Calculated properties

With r2SCAN ΔSCF on r2SCAN+rVV10 geometries, we obtain for a surface Ge atom (bonded to 3 Ge, and to N of the adsorbate; 0.1 Å above the adsorbate-free surface's top heavy atom) beside the adsorbed product of the step Ge-H* + SiH3(NiPr2) → Ge-NiPr2* + SiH4 on H-covered Ge(100)-p(2×1) with all dimers doubly occupied (one H per dimer Ge) (coverage 0.78 per nm²) (remark: a 3p hole stands in for the 3d one; the product may have lower forms) a BE(Ge 3d5/2) relative to E_vac of the surface prior to adsorption (single-line experimental calibration) of 33.98 eV, a Ge 3d5/2 BE shift from the substrate signal of 0.33 eV, an initial-state contribution to the Ge 3d5/2 core-level shift relative to the substrate peak of 0.13 eV and a relaxation contribution to the Ge 3d5/2 chemical shift with respect to the substrate peak of 0.20 eV.